When the Ag-H pair (Ag<sub>Zn</sub>–H<sub>i</sub>) in cubic ZnS (charge 0, atom: S with 1 H at 1.37 Å and 3 Zn at 2.39 Å, 1.4 Å from the defect) is calculated with HSE06 ΔSCF on r2SCAN geometries (remark: such values missed their lab check, which had only other elements), the S 2p binding energy shift with respect to the pristine bulk is 1.09 eV.

We ran r2SCAN ΔSCF on the vacancy-H pair (V<sub>Mo</sub>–H<sub>i</sub>) in 2H-MoS<sub>2</sub> [P6<sub>3</sub>/mmc, #194] (2H polytype, at the measured lattice, charge -3, atom: S with 1 H at 1.36 Å and 2 Mo at 2.43 Å, 1.4 Å from the defect) (remark: such values missed their lab check, which had only other elements; an unsure alignment) and found that its S 2p binding energy shift with respect to the pristine bulk is -0.47 eV and its initial-state S 2p binding-energy shift with respect to the pristine crystal is -0.78 eV.

When the S-Sc pair (S<sub>N</sub>–Sc<sub>Al</sub>) in wurtzite AlN (charge +1, atom: S with 3 Al at 2.20 Å and 1 Sc at 2.42 Å, part of the defect) is calculated with r2SCAN ΔSCF (remark: such values missed their lab check, which had only other elements), the S 2p core-level shift with respect to S_N in the +1 charge state is -0.14 eV, the initial-state component of the S 2p XPS chemical shift, referenced to sulfur substituting for nitrogen in the +1 charge state is -0.10 eV and the final-state screening term in ΔE<sub>B</sub>(S 2p) relative to S_N(q = +1) is -0.04 eV.

When the Ca-S pair (Ca<sub>Hf</sub>–S<sub>O</sub>) in monoclinic HfO<sub>2</sub> [P2<sub>1</sub>/c, #14] (charge -2, on the O site with 3 Hf at 2.04 to 2.14 Å, atom: S with 4 Hf at 2.37 to 3.13 Å, 8 O at 2.66 to 3.04 Å and 1 Ca at 2.70 Å, part of the defect) is calculated with PBEsol ΔSCF on r2SCAN geometries (remark: such values missed their lab check, which had only other elements), the S 2p core-level shift with respect to S_O in the 0 charge state is -0.61 eV.